Simulation summary

According to r2SCAN+rVV10, rhombohedral Pd3Se2 (#155) has a volumetric mass density of 8.52 g/cc, an energy relative to competing phases of 26 meV atom⁻¹, a cohesive energy of 4.05 eV atom⁻¹ and a total DOS at the Fermi energy of 0.37 per eV per atom.